First-principles data

rev-vdW-DF2 predicts that the band of the Si-O stretch of OH bonded to Si (mixed with the motion of the slab's own bonds; the lower in wavenumber of 2 such; one mode per cell) at the reacting site after the step O-SiMe3* + HfCl4 → O-HfCl3* + SiMe3Cl (earlier: SiMe3(NMe2) binds at O-H and loses NMe2 as HNMe2) on α-cristobalite SiO₂(101) slab bearing 4.9 single silanols (≡Si-OH) per square nanometer of surface (supercell cross-section 1.6 nm²) (remark: the product may have lower forms) has a mean length of the bonds involved in the stretch of 1.648 Å.
rev-vdW-DF2 predicts that the band of the C-H stretch of CH3 bonded to N (mixed with the antisymmetric C-H stretch of CH3 bonded to N; the higher in wavenumber of 2 such; 2 modes per cell) at the reacting site after the step SiMe3(NMe2) → SiMe3* + NMe2* on bare aluminum (111) substrate (supercell cross-section 1.1 nm²) (remark: the product may have lower forms) has a mean length of the bonds involved in the stretch of 1.111 Å.
GGA-PBEsol gives the band of the antisymmetric Pt-C stretch of CH3 bonded to Pt (2 modes per cell) at the reacting site after the step Pt(MeCp)Me3 → C9H15Pt* + H* (Pt(MeCp)Me3 dissociates at a C-H bond of the ring's methyl) on bare ruthenium (0001) substrate (supercell cross-section 1.0 nm²) (remark: the product may have lower forms) a mean length of the bonds involved in the stretch of 2.035 Å.
rev-vdW-DF2 predicts that the band of the N-H stretch of hydrogen-bonded NH bonded to C and Si (one mode per cell) at the reacting site before the step O-H* + O-SiH2(NHtBu)* → (O)2SiH2* + tBuNH2 (earlier: SiH2(NHtBu)2 binds at O-H and loses NHtBu as tBuNH2) on a-InGaZnO₄ (6.9 OH/nm²) (supercell cross-section 1.2 nm²) (remark: one small patch, and a learned potential made the glass) has a mean length of the bonds involved in the stretch of 1.035 Å.
rev-vdW-DF2 predicts that the band of the antisymmetric C-H stretch of CH3 bonded to Si (6 modes per cell) at the reacting site after the step N-H* + SiMe3(NMe2) → N-SiMe3* + HNMe2 on (10-10) surface of GaN with one NH₂ group bonded to each outermost gallium and one hydrogen atom to each outermost nitrogen (supercell cross-section 1.0 nm²) (remark: the product may have lower forms) has a mean length of the bonds involved in the stretch of 1.103 Å.
rev-vdW-DF2 gives the band of the N-H stretch of NH bonded to three Al (one mode per cell) at the reacting site before the step N-H* + N-Hf(NH2)3* → (N)2Hf(NH2)2* + NH3 (earlier: HfCl4 binds at N-H and loses Cl as HCl, then NH3 replaces the grafted group's Cl with NH2, releasing HCl (three times)) on (10-10) surface of AlN with one NH₂ group bonded to each outermost aluminum and one hydrogen atom to each outermost nitrogen (supercell cross-section 0.9 nm²) a mean length of the bonds involved in the stretch of 1.032 Å.
r2SCAN+rVV10 predicts that the band of the antisymmetric Mo-C stretch of C bonded to three Mo, O and W (the highest in wavenumber of 3 such; one mode per cell) at the reacting site after the step W(CO)6 → W(CO)5* + CO* on bare molybdenum (110) substrate (supercell cross-section 1.1 nm²) (remark: the product may have lower forms) has a mean length of the bonds involved in the stretch of 2.162 Å, a Cartesian harmonic force constant k coupling the two atoms along their bond of 5.5 eV/Å² and a band composition (share of the assigned motion) of 39 %.
rev-vdW-DF2 predicts that the band of the C-H stretch of CH3 bonded to N (the 2nd highest in wavenumber of 3 such; one mode per cell) at the reacting site before the step NMe2* + H* → HNMe2 (earlier: HNMe2 dissociates at a bond to H) on bare Ir(111) (1.0 nm² cell) has a mean length of the bonds involved in the stretch of 1.111 Å.
GGA-PBEsol predicts that the band of the P-Zn stretch of Zn bonded to C and P (mixed with the motion of the slab's own bonds; one mode per cell) at the reacting site after the step Zn(CH3)2(g) + H* → ZnCH3* + CH4(g) (at a surface P atom; with one H on each dimer) on In₀.₅Ga₀.₅P(001)-(2×2):H (supercell cross-section 1.3 nm²) (remark: the product may have lower forms) has a mean length of the bonds involved in the stretch of 2.249 Å.
GGA-PBEsol predicts that the band of the symmetric N-H stretch of NH2 bonded to Hf and Si (one mode per cell) at the reacting site after the step N-H* + Hf(NEtMe)4 → N-Hf(NEtMe)3* + HNEtMe on dimerized Si(100)-(2×1) slab with one Si–NH₂ and one Si–H bond per dimer (all Si–NH₂ on the same side of the row) (supercell cross-section 1.2 nm²) (remark: the product may have lower forms) has a mean length of the bonds involved in the stretch of 1.031 Å.
GGA-PBEsol gives the band of the symmetric N-H stretch of NH2 bonded to Hf (2 modes per cell) at the reacting site after the step N-Hf(NH2)(NEtMe)2* + NH3 → N-Hf(NH2)2(NEtMe)* + HNEtMe (earlier: Hf(NEtMe)4 binds at N-H and loses NEtMe as HNEtMe, then NH3 replaces the grafted group's NEtMe with NH2, releasing HNEtMe) on β-Si₃N₄(0001) (NH₂: 6.0 nm⁻², NH: 6.0 nm⁻²) (supercell cross-section 1.5 nm²) (remark: the product may have lower forms) a mean length of the bonds involved in the stretch of 1.022 Å.
rev-vdW-DF2 predicts that the band of the Si-O stretch of OH bonded to Si (the higher in wavenumber of 2 such; one mode per cell) at the reacting site before the step O-H* + MoO2Cl2 → O-MoO2Cl* + HCl on 4H-SiC(0001) with 1 ML of OH atop the surface Si atoms (supercell cross-section 1.0 nm²) (remark: an idealized termination) has a mean length of the bonds involved in the stretch of 1.670 Å.
r2SCAN+rVV10 gives the band of the Ge-H stretch of GeH bonded to three Ge (the lower in wavenumber of 2 such; 2 modes per cell) at the reacting site after the step Ge-H* + SiMe3(NMe2) → Ge-SiMe3* + HNMe2 on Ge(111) with each topmost Ge atom capped by a single H (supercell cross-section 1.2 nm²) (remark: the product may have lower forms) a mean length of the bonds involved in the stretch of 1.548 Å and a Cartesian harmonic force constant k coupling the two atoms along their bond of 14.4 eV/Å².